DFT results

DFT-PBEsol run on calcite-type ScBO₃, Ge_B defect, 1 of 8 replaced (remark: doubtful: it includes the strain energy of another functional's geometry) finished: substitution energy E_sub = 4.64 eV